DFT results

When a Ga atom (neighbours O at 1.82, 1.83, 1.89 and 1.90 Å; nearest metal Ga at 2.81 Å) in amorphous InGaZnO4 (cooled at 270 K/ps) (defect-free, quenched sample 6) is calculated with r²SCAN (remark: not checked against measurements; a learned potential made the glass), the initial-state Ga 1s binding-energy shift (relative to its element's mean in the defect-free film) is -0.04 eV.
When the reaction Co(tmeda)(C2H5)Cl* + H* → Co(tmeda)Cl* + C2H6* on Al/Co-terminated CoAl(110) (tmeda: tetramethylethylenediamine) is calculated with harmonic transition-state theory on r2SCAN+rVV10//rev-vdW-DF2 (remark: the same calculation in rev-vdW-DF2 missed its lab check on barriers; the energy of spin polarization is rev-vdW-DF2's; the program warned about an electronic state; the slab's lower magnetic state isn't used), the log10 of the forward rate constant in s⁻¹ (200 °C, per site at unit coverages) is -0.4, the log10 of the forward rate constant in s⁻¹ (300 °C, per site at unit coverages) is 2.0, the log10 of the forward rate constant in s⁻¹ (400 °C, per site at unit coverages) is 3.7 and the log10 of the backward rate constant in s⁻¹ (300 °C, per site at unit coverages) is -4.1.
We ran PBEsol on HSE06 geometries on the O vacancy adjacent to a Ge-for-Al substitution (VO–GeAl) in alpha-Al2O3 (charge -2, spin 1/2, about C1 symmetry, nucleus: O with 4 Al at 1.86 to 1.96 Å, 3.0 Å from the atom with the most spin) and found that its isotropic ¹⁷O hyperfine coupling a is -24.2 MHz, its axial ¹⁷O hyperfine coupling b (A∥ = a + 2b) is -2.33 MHz, its quadrupole coupling eQVzz/h of ¹⁷O is 1.87 MHz and its net spin on the atom (in its Voronoi cell) is 0.024 electrons.
We ran HSE06 on a B-for-Si substitution (BSi) in β-Si3N4 (charge 0, spin 1/2, about Cs symmetry, nucleus: Si with 4 N at 1.73 to 1.76 Å, 3.25 Å from the atom with the most spin, mean of 2 alike) (remark: the isotropic part lacks core polarization) and found that its isotropic ²⁹Si hyperfine coupling a is 4.41 MHz and its axial ²⁹Si hyperfine coupling b (A∥ = a + 2b) is -0.52 MHz.
When the dissociative attachment process e + CuClBr → Br + CuCl⁻ in the gas phase is calculated with ωB97M-V//ωB97X-D3(BJ) (remark: not checked against measurements; the double hybrid and the other functionals disagree), the thermochemical threshold energy at 0 K is 0.71 eV.
We ran harmonic transition-state theory on r2SCAN+rVV10//rev-vdW-DF2 on the reaction Ni(acac)2* → Ni(acac)* + acac* on Al/Ni-terminated NiAl(110) precovered with 12.2 Al per nm² (1.64 nm² cell, acac: acetylacetonate) (remark: the same calculation in rev-vdW-DF2 missed its lab check on clean surfaces' barriers; an adsorbed state may be short-lived; the barrier may be far too high, as the path may not begin at the reactant's lowest pose; the saddle has no imaginary mode on a rigid slab; the saddle is mainly another motion than the bond's breaking; may be too fast, as any rise to the separated fragments isn't counted) and found that its log10 of the forward rate constant in s⁻¹ (200 °C) is 12.4, its log10 of the forward rate constant in s⁻¹ (300 °C) is 12.8 and its log10 of the forward rate constant in s⁻¹ (400 °C) is 13.0.
We ran r2SCAN+rVV10 on the reaction O-H* + Hf(MeCp)2Me(OMe) → O-Hf(MeCp)2Me* + MeOH (Hf(MeCp)2Me(OMe) = methoxo(methyl)bis(methylcyclopentadienyl)hafnium) at a full inhibitor layer of butylphosphonic acid (bound by BuPO3H2 + OH* → PC4H10O3* + H2O; 3.4 per nm²), less one molecule per cell, on amorphous SiO2 surface with an OH density of 4.1 nm⁻² (simulation cell cross-section 1.45 nm²) (remark: not checked against measurements; a spectator ligand has slipped on or left its metal; from a constrained structure, not a true saddle; one patch of a glass that a learned potential made; the slab has a lower form) and found that its transition-state energy (relative to the separated reactants) is 0.54 eV, its activation barrier (from the adsorbed state) is 1.39 eV and its shift of the transition-state energy by the inhibitor (inhibited less uninhibited surface, each at its best site) is 1.35 eV.
When a single gas-phase pair of neutral C and Rb atoms (most stable electronic state found, E = 0 for the dissociated atoms) is calculated with scalar-relativistic Hartree-Fock (remark: not checked against measurements), the interaction energy (0.9 Å apart) is 75.84 eV, the interaction energy (1 Å apart) is 47.99 eV, the interaction energy (1.1 Å apart) is 30.87 eV, the interaction energy (1.2 Å apart) is 20.41 eV, the interaction energy (1.3 Å apart) is 14.00 eV and the interaction energy (1.4 Å apart) is 10.00 eV.
We ran rev-vdW-DF2 on adsorbed RuO4 on the aluminum-terminated (100) surface of RuAl already bearing 2.8 CH3 per square nanometer (cell cross-section 1.07 nm^2) (remark: the surface itself rearranges) and found that its shortest bond from adsorbate Ru to surface Al is 2.45 Å, its shortest bond from adsorbate Ru to surface Ru is 2.74 Å, its shortest bond from adsorbate O to surface Al is 1.82 Å and its Ru-O bond length within the adsorbate is 2.10 Å.
When H_i in the Ru(0001)-electrode/amorphous SiO2/Ru(0001)-electrode stack with 1.1 nm⁻² of excess O (N = 10.5×10¹³ cm⁻², 1.1 Å from the electrode's outermost plane at interface 1) is calculated with LAK (remark: one site in one model), the number of Bader electrons that the electrode gains from the defect is -0.35 and the Bader charge of the H atom is -0.35 e.
When a shorted metal-ferroelectric-metal structure of Pca2_1 ZrO2(001) with Ta-terminated TaC(111) as top and bottom electrodes (8 cation layers, rock-salt TaC strained to match the film, abrupt interfaces, single domain, polarization referenced to cubic fluorite) is calculated with PBEsol on r2SCAN+rVV10 geometries (remark: not checked against measurements), the out-of-plane electric field in the film (negative if it opposes the polarization) is 3.0 MV/cm.
We ran r2SCAN+rVV10 on one Ar atom in porous organosilicate glass (SiCOH) with two methyl groups to three Si (modelled as Si27C18O45H54) (at one cell's lowest site, centred 2.91 Å from the nearest atom of the undisturbed glass, closest contact Ar to H 3.00 Å, at rest) (remark: the glass is a bond-switching model) and found that its harmonic wavenumber of the guest with the glass held still (highest mode) is 40 cm-1 and its harmonic wavenumber of the guest with the glass held still (2nd highest mode) is 40 cm-1.
We ran r2SCAN ΔSCF on a Si-for-Hf substitution adjacent to a Si-for-Hf substitution (SiHf–SiHf) in monoclinic HfO2 (#14) (charge 0, atom: Si with 5 O at 1.72 to 1.91 Å, part of the defect) (remark: such values missed their lab check; the frozen core may make Si's shifts 10 to 20% too large) and found that its core-level Si 2p binding-energy shift (relative to Si on Hf's site at charge 0) is -0.03 eV, its initial-state part of the Si 2p shift (relative to Si on Hf's site at charge 0) is 0.13 eV and its final-state (screening) part of the Si 2p shift (relative to Si on Hf's site at charge 0) is -0.16 eV.
We ran LDA on tetragonal (P42/nmc) ZrO2 with Al on 6.25% of the cation sites, compensating vacancies on 1.56% of the O sites and uncompensated vacancies on 1.56% of the O sites (stress-free, one quasi-random Zr30Al2O62 cell) (remark: the same calculation in r2SCAN+rVV10 missed its lab check) and found that its energy relative to the polar Pca21 phase is -3.6 meV per formula unit.
We ran rev-vdW-DF2 on SiFI3 adsorbed on the Si-terminated C54 TiSi2(111) surface and found that its zero-point energy change on adsorption is 0.01 eV, its net Bader charge on the adsorbate is -0.04 e, its work function change on adsorption (one adsorbate per 1.36 nm²) is -0.09 eV and its highest harmonic wavenumber of the adsorbate is 849 cm-1.
We ran ωB97M-V//PBE0-D3(BJ) on the gas-phase reaction Te(NMe2)2 → TeH(NMe2) + MeN=CH2 (remark: not checked against measurements) and found that its activation enthalpy at 298 K (one step) is 209.0 kJ/mol, its Gibbs energy of activation at 298 K and 1 bar (one step) is 206 kJ/mol, its Gibbs energy of activation at 500 K and 1 bar (one step) is 203 kJ/mol and its Gibbs energy of activation at 700 K and 1 bar (one step) is 200 kJ/mol.
When *CH3O → *CH3 + *O on the N/Ti-terminated TiN(100) facet is calculated with harmonic transition-state theory on optB88-vdW//rev-vdW-DF2 (remark: the same calculation in rev-vdW-DF2 missed its lab check on barriers; a structure isn't fully relaxed), the log10 of the forward rate constant in s⁻¹ (200 °C) is -7.0, the log10 of the forward rate constant in s⁻¹ (300 °C) is -3.5, the log10 of the forward rate constant in s⁻¹ (400 °C) is -1.0 and the log10 of the backward rate constant in s⁻¹ (300 °C, per site at unit coverages) is -5.4.
When gaseous V(NMe2)2 (name: bis(dimethylamido)vanadium) is calculated with ωB97M-V//ωB97X-D3(BJ) (remark: a ground state's spin is unsure), the V 3d share of the extra electron's orbital in the relaxed anion is 66 %, the V 4s share of the extra electron's orbital in the relaxed anion is 27 %, the share of the extra electron's orbital in the relaxed anion that lies outside the free atoms' occupied shells is 4 % and the root-mean-square radius of the extra electron's orbital in the relaxed anion is 1.7 Å.
When tetragonal Be1 Ta2 (#140) (at the r2SCAN equilibrium geometry) is calculated with HSE06, the mean Fermi velocity is 5.23 ×10⁵ m/s.
We ran r2SCAN on r2SCAN+rVV10 geometries on a C atom (in C2H6N; bonded to 3 H and N; one of 2 alike) of reacted Hf(NMe2)4 (split into C6H18HfN3 (on Mo and O) and C2H6N (on Mo)) on Mo(110), with half a layer of O in threefold hollows (2×1) (coverage 0.89 per nm²) (remark: other products may be lower) and found that its Bader charge of C (ground state) is 0.32 e, its Bader charge of C (with the core hole, counting its charge) is -0.77 e, its adsorbate's gain of Bader electrons with the core hole (which overstates the charge transfer) is 0.50 and its range of the initial-state C 1s shifts over the like atoms (highest less lowest) is 0.16 eV.
We ran one-shot HSE06 on r2SCAN+rVV10 orbitals and geometries on a free-standing Hf0.5Zr0.5O2 slab (parent phase: polar orthorhombic Pca21, orientation: (101), cation layers: 8) (polarized along c, alternating planes of hafnium and zirconium, 1 oxygen per 37 Å² of each face exchanged for 2 fluorine apiece) (remark: not checked against measurements; includes the effect of the field from its faces' net charge; it may have no barrier to the lower form; only metastable) and found that its excess energy per surface area (mean of both faces, relative to the crystal and free HF and H2O at 0 K) is 0.425 J/m², its energy relative to the bulk monoclinic (P21/c) phase and free HF and H2O at 0 K is 188.2 meV per cation and its energy change from the bare film (per O replaced by 2 F, taking up HF and giving off H2O, negative if favorable) is -3.165 eV.
We ran r2SCAN+rVV10 on the reaction Si-C + CH3OH → Si-OCH3 + H-C of one molecule with one Si-C bond in amorphous SiCN:H with a hydrogen content of 39 at.% (simulation cell Si36N22C28H54) (attack at Si bearing 1 H, 1 N and 2 C, on one 1.89 Å bond picked for its low-lying product, the leaving C linked to 1 H and 3 Si at 90°, 110° and 146° to the bond) (remark: barely checked against measurements; the glass is a bond-switching model; probably about 0.2 eV too low, to judge by coupled cluster on molecules) and found that its transition-state energy (relative to the free gas and the empty glass) is 1.14 eV and its activation barrier (from the molecule's lowest state beside the bond) is 1.73 eV.
When a surface Ru atom (bonded to O and 9 Ru, and to N of the adsorbate; 1.1 Å below the adsorbate-free surface's top heavy atom; one of 2 alike) beside the adsorbed product of the step N2H4 → NHNH2* + H* (N2H4 dissociates at a bond to H) on Ru(0001) with a quarter monolayer of atomic oxygen adsorbed at hcp hollows in a (2×2) arrangement (θ = 0.99 nm⁻²) is calculated with PBEsol ΔSCF on r2SCAN+rVV10 geometries (remark: the product may have lower forms), the core-level Ru 3d5/2 binding energy (from the Fermi level, calibrated to one measured line) is 280.31 eV and the core-level Ru 3d5/2 binding-energy shift (relative to the substrate's own line) is 0.32 eV.
We ran ωB97M-V/SMD//B3LYP-D4 on HO2⁻-mediated Ge–H bond oxidation of the SiGe model cluster GeH2(SiH3)–H in aqueous solution (+3 explicit H2O, 1 M etchant, 1-step oxidation) (remark: this method missed its lab check) and found that its Gibbs energy of the reactant complex relative to the separated reactants (25 °C) is 31.2 kJ/mol and its Gibbs energy of the product complex relative to the separated reactants (25 °C) is -331.7 kJ/mol.